{"compound": "(001) Zr5TcZn4 surface", "space_group": "P4/mmm", "method": "RPBE", "DFT-RPBE adsorption energy E_ad of molecularly adsorbed CO2 [eV]": -2.80}
{"compound": "(0001) Hf4C3 surface", "space_group": "R-3m", "method": "PBEsol", "WF [eV]": 4.72}